Compound & Space group & System & Theory & Remark & Surface energy σ [J m-2] \\
\hline
Nb$_5$In$_2$(100) slab & C2/m & 5.0 Å film & DFT-HSE06 & doubtful: it includes the strain energy of another functional's geometry & 2.08 \\
Ca$_2$AlGeAs(010) slab & P2$_1$/m & 4.2 Å film & DFT-PBEsol & - & 0.91 \\
KLiCu$_2$Br$_4$(001) slab & I222 & 4.2 Å film & PBEsol+D3(BJ) & doubtful: it includes the strain energy of another functional's geometry & 0.22 \\
Zr$_2$Rh$_2$Ag(100) slab & P4/mbm & 7.5 Å film & r2SCAN+SOC & - & 1.95 \\